Computed values

Q: What does DFT (LDA) give for the intermetallic MnIr3Al2(10-10) surface (space group #164) (14.7 Å slab)?
A: The net moment is 0.6 μB per atom.